Computed values

Mg4N8TaTi3 (R-3m) by DFT-r2SCAN => calculated E_gap 0.0 eV